r2SCAN molecular dynamics gives the recoil ejection of O from the surface of chlorinated monoclinic HfO2(-111) with 2.3 terminal and 6.9 bridging Cl per nm² (kick along the outward normal to the O atom, which has 4 O-Hf bonds to the surface and lies 3.14 Å below the highest atom, 1.31 nm² cell at 0 K, one trajectory after a recoil of 13.65 eV) a gain in potential energy (at 96.44 fs) of 10.84 eV.

r2SCAN molecular dynamics predicts that the recoil ejection of H from the surface of Si(111), with one H on each top Si atom, then modified (added H: 1.7 per nm²) (kick along the outward normal to the H atom, which has 1 H-Si bond to the surface and is outermost, 1.15 nm² cell at 0 K, one trajectory after a recoil of 3.591 eV) has a gain in potential energy (at 2.18 fs) of 1.13 eV, a gain in potential energy (at 5.09 fs) of 2.50 eV, a gain in potential energy (at 9.58 fs) of 3.10 eV and a gain in potential energy (at 14.97 fs) of 3.32 eV.

r2SCAN molecular dynamics predicts that one impact of a neutral 35 eV Ar atom on a-Si3N4 with F and NH after structural rearrangement (incident along the normal, aimed at a point 0.1 Å from the middle of the widest gap between the top atoms, on a line that passes 0.24 Å from H 1.7 Å below the top and 0.37 Å from N 2.5 Å below the top, slab at 0 K, depths below the host's highest atom, negative above it) (remark: one trajectory, not a mean; a learned potential made the glass) has a gain in potential energy (at 32.4 fs) of 14.83 eV, a gain in potential energy (at 44.7 fs) of 19.43 eV, a gain in potential energy (at 80.7 fs) of 21.03 eV, a gain in potential energy (at 142.8 fs) of 17.74 eV, a gain in potential energy (at 193.9 fs) of 15.19 eV and a gain in potential energy (at 227.1 fs) of 14.63 eV.